Computed values

We ran r2SCAN on cubic RaCaScBiO6 in F-43m and found that its electron effective mass m* is 0.53 m_0.
We ran PBEsol+DMFT on hexagonal CrPtAl in P63/mmc (remark: not the ground state) and found that its largest screened d-shell local moment in the paramagnetic phase is 3.971 μ_B and its largest instantaneous d-shell magnetic moment is 4.115 μ_B.
We ran r2SCAN on tetragonal LaIrCoSi2 in I-4m2 and found that its cell parameter a is 4.039 angstrom, its c is 10.37 angstrom, its crystal density is 8.761 g cm⁻³ and its average nearest-neighbor distance ⟨dNN⟩ is 2.520 angstrom.
When rhombohedral ScIn2Al2N5 in R3m (R3m order with 10% unlike pairs) is calculated with HSE06, the calculated energy band gap is 1.43 eV.
We ran PBEsol+U on rhombohedral GdPtAl4Ge2 in R-3m and found that its DOS within ~0.2 eV of EF is 0.223 states/eV per atom, its spin polarization ratio near the Fermi energy is 5.99 % and its largest on-site spin moment is 6.915 μ_B.
When orthorhombic CaAu5Ga2 in Immm is calculated with rev-vdW-DF2 (remark: doubtful: it includes the strain energy of another functional's geometry), the formation energy is -0.36 eV per atom.
We ran HSE06 on ScAgSe2 in C2/m and found that its calculated energy band gap is 2.04 eV.
When Hg3STe2 in Imm2 is calculated with vdW-DF2, the polycrystalline shear modulus in the Voigt-Reuss-Hill approximation is 9.12 GPa, the modulus of elasticity (Hill average) is 24.76 GPa, the Poisson's ratio (Voigt–Reuss–Hill average) is 0.358, the longitudinal wave velocity of the polycrystalline aggregate is 2.487 km/s, the polycrystalline shear wave velocity is 1.171 km/s and the Debye temperature from elastic constants is 117.7 K.